Simulation summary

crystal, symmetry, case, theory, remark, result
Hg5S2Se2Te, No. 12, in the Pb5S2Se2Te lattice, PBEsol, "doubtful: a control may not isolate what it is meant to, or may not be quite as described", density of states within about 0.2 eV of the Fermi energy 0.222 states/eV per atom
fcc elemental silver, -, -, LDA, -, density of states within about 0.2 eV of the Fermi energy 0.256 states/eV per atom; average electron speed at the Fermi level 14.47 10⁵ m/s
GaSnBi, I4mm, -, mBEEF, -, density of states within about 0.2 eV of the Fermi energy 0.486 states/eV per atom; average electron speed at the Fermi level 11.28 10⁵ m/s
Ni3ScB2, No. 191, -, PBEsol, -, density of states within about 0.2 eV of the Fermi energy 0.634 states/eV per atom
PbPd2Sc2, No. 127, ε_biax = -3% in the (110) plane, r2SCAN+SOC, doubtful, density of states within about 0.2 eV of the Fermi energy 0.404 states/eV per atom
Pd3Zn, No. 194, -, vdW-DF2, -, density of states within about 0.2 eV of the Fermi energy 0.948 states/eV per atom
Nb2PdSe6, No. 12, "(100) plane strained biaxially by +1.5%, remaining dimensions unchanged", OFR2, -, density of states within about 0.2 eV of the Fermi energy 0.571 states/eV per atom
NiY6Ge2, No. 189, ε_biax = +2% in the (10-10) plane, vdW-DF3-opt1, -, density of states within about 0.2 eV of the Fermi energy 1.379 states/eV per atom
MnV4, No. 87, -, BEEF-vdW, -, density of states within about 0.2 eV of the Fermi energy 1.104 states/eV per atom
CuZr2AsP, No. 156, P = 2.5 GPa, AM05, -, density of states within about 0.2 eV of the Fermi energy 0.480 states/eV per atom
AgMnF6, No. 148, in the ReAgF6 lattice, r2SCAN, -, density of states within about 0.2 eV of the Fermi energy 1.016 states/eV per atom; near-E_F spin polarization 11.34 %; largest atomic spin magnetic moment 2.799 μ_B
Hf4SnC2As, P-6m2, -, r2SCAN, -, density of states within about 0.2 eV of the Fermi energy 0.239 states/eV per atom